DFT results

Q: What does DFT (PBE) give for indium monotelluride-II (-1% [001] uniaxial strain)?
A: The density ρ is 6.518 g cm⁻³, the average distance from each atom to its closest neighbor is 3.112 Å, the shortest In–neighbor distance in the first coordination shell is 3.112 Å, the distance from indium to the furthest atom in its first coordination sphere is 3.150 Å and the mean transverse normal strain is 0.208 %.
Experimentally, unstrained InTe (tetragonal, I4/mcm) has a density of 6.29 g/cm³.

Task: estimate the PBE+D3(BJ) result for Sn$_{3}$CdO$_{4}$ (#38).
Answer: density ρ 6.428 g cm⁻³, average distance from each atom to its closest neighbor 2.192 Å, unit-cell parameter a 3.963 Å, lattice constant b 7.503 Å, c lattice constant 9.254 Å and average Cd-site bond length (4 nearest neighbors) 2.280 Å

Task: estimate the PBE+D3(BJ) result for Sc$_{2}$Bi$_{2}$As$_{3}$Cl$_{3}$ (#12).
Answer: density ρ 5.278 g cm⁻³, average distance from each atom to its closest neighbor 2.659 Å, unit-cell parameter a 18.90 Å, lattice constant b 3.857 Å, c lattice constant 7.241 Å and interaxial angle β in the conventional cell 90.19 degrees

Task: estimate the r2SCAN+D3(BJ) result for NbH$_{5}$ (#87).
Answer: density ρ 4.564 g cm⁻³, average distance from each atom to its closest neighbor 1.526 Å, unit-cell parameter a 4.600 Å, c lattice constant 3.368 Å and mean distance between the H site and its first-shell neighbors 1.494 Å

Task: estimate the DFT-LDA result for PbC (P63/mmc).
Answer: density ρ 11.31 g cm⁻³, average distance from each atom to its closest neighbor 2.529 Å, unit-cell parameter a 3.469 Å, c lattice constant 6.180 Å and closest interatomic contact involving lead 2.529 Å

Task: estimate the r2SCAN meta-GGA result for LaCrTeO$_{6}$ (#149).
Answer: density ρ 5.717 g cm⁻³ and average distance from each atom to its closest neighbor 1.993 Å

Task: estimate the DFT (PBEsol) result for PdSi (Pmmn) (at 1.5 GPa).
Answer: density ρ 8.065 g cm⁻³, average distance from each atom to its closest neighbor 2.456 Å and closest interatomic contact involving palladium 2.456 Å
Experimentally, PdSi (MnP type, Pnma) at ambient pressure has a density of 7.76 g/cm³.

Task: estimate the DFT-LDA result for NaKTaNbO$_{6}$ (#146).
Answer: density ρ 5.935 g cm⁻³, average distance from each atom to its closest neighbor 2.058 Å, unit-cell parameter a 5.540 Å, c lattice constant 13.64 Å and average K-site bond length (6 nearest neighbors) 2.692 Å

Task: estimate the DFT (PBEsol) result for La2HgGeO6 (P4/mmm, tetragonal).
Answer: density ρ 7.905 g cm⁻³, average distance from each atom to its closest neighbor 2.127 Å, unit-cell parameter a 4.082 Å, c lattice constant 8.158 Å and average Hg-site bond length (6 nearest neighbors) 2.128 Å

Task: estimate the DFT (PBEsol) result for Rb$_{2}$PdAgF$_{6}$ (#225).
Answer: density ρ 5.139 g cm⁻³, average distance from each atom to its closest neighbor 2.278 Å, unit-cell parameter a 8.641 Å and average Rb-site bond length (12 nearest neighbors) 3.057 Å

Q: What does DFT (PBE) give for Mg$_{4}$TeSe$_{3}$ (#160)?
A: The density ρ is 3.340 g cm⁻³, the average distance from each atom to its closest neighbor is 2.618 Å, the unit-cell parameter a is 4.326 Å, the c lattice constant is 42.48 Å and the average Te-site bond length (4 nearest neighbors) is 2.760 Å.

Task: estimate the DFT (PBEsol) result for Co$_{5}$Pt$_{3}$Ni$_{2}$ (#123).
Answer: density ρ 13.82 g cm⁻³, average distance from each atom to its closest neighbor 2.528 Å, unit-cell parameter a 2.609 Å, c lattice constant 17.60 Å and average Co-site bond length (12 nearest neighbors) 2.571 Å

Task: estimate the DFT (PBEsol) result for MnCo2 (Fd-3m).
Answer: density ρ 8.226 g cm⁻³, average distance from each atom to its closest neighbor 2.443 Å, unit-cell parameter a 6.535 Å and average Mn-site bond length (16 nearest neighbors) 2.739 Å

Task: estimate the DFT (PBEsol) result for AgAu$_{6}$Mg$_{5}$ (#156).
Answer: density ρ 10.82 g cm⁻³, average distance from each atom to its closest neighbor 2.782 Å, unit-cell parameter a 3.034 Å, c lattice constant 27.18 Å and average Mg-site bond length (12 nearest neighbors) 2.971 Å

Task: estimate the r2SCAN meta-GGA result for LiAsSe2 (P4/mmm).
Answer: density ρ 5.069 g cm⁻³, average distance from each atom to its closest neighbor 2.644 Å, unit-cell parameter a 3.854 Å, c lattice constant 5.288 Å and closest interatomic contact involving lithium 2.644 Å

Task: estimate the DFT (PBEsol) result for La$_{2}$ZnSnO$_{6}$ (#123).
Answer: density ρ 7.207 g cm⁻³, average distance from each atom to its closest neighbor 2.128 Å, unit-cell parameter a 3.981 Å, c lattice constant 8.111 Å and average Sn-site bond length (6 nearest neighbors) 1.998 Å